Computed values

When perovskite cesium calcium hydride [Pm-3m] is calculated with r2SCAN-L, the calculated bandgap is 3.5 eV.
When WTi2O6 [P-31m] is calculated with GGA-PBEsol (remark: without LO-TO splitting), the maximum zone-center phonon frequency (no LO-TO splitting) is 651 cm⁻¹.
When a neutral Ca vacancy in Ca2NBr [R-3m] (28-atom cell) is calculated with GGA-PBEsol, the total spin magnetic moment of the cell is 2 μB and the largest single-site spin moment (m<sub>max</sub>) is 0.357 μB.
We ran HSE on a (010)-oriented surface of Sc<sub>6</sub>GeTe<sub>5</sub> [C2/m] (d<sub>slab</sub> = 12.2 Å) (remark: doubtful: it includes the strain energy of another functional's geometry) and found that its specific surface energy is 0.6 J m-2.